First-principles data

4H-CSi (space group P63mc), Rh incorporated on the C sublattice (RhC), 4H, C(k) site, q = +1, defect concentration 1×10²⁰ cm⁻³, free-carrier scattering neglected | HSE06 (partly with r2SCAN force constants) + T-matrix and Boltzmann transport (remark: the same calculation in r2SCAN missed its lab check on dopants that give free carriers; the defect's scattering is probably a little low; from a small supercell, whose images affect the defect strongly) | average rate of phonon scattering by defects at 2 THz from bond-stiffness changes alone 0.22 ns⁻¹ | average rate of phonon scattering by defects at 3 THz from bond-stiffness changes alone 1.3 ns⁻¹ | average rate of phonon scattering by defects at 4 THz from bond-stiffness changes alone 15 ns⁻¹ | average rate of phonon scattering by defects at 6 THz from bond-stiffness changes alone 39 ns⁻¹ | average rate of phonon scattering by defects at 8 THz from bond-stiffness changes alone 150 ns⁻¹ | average rate of phonon scattering by defects at 12 THz from bond-stiffness changes alone 130 ns⁻¹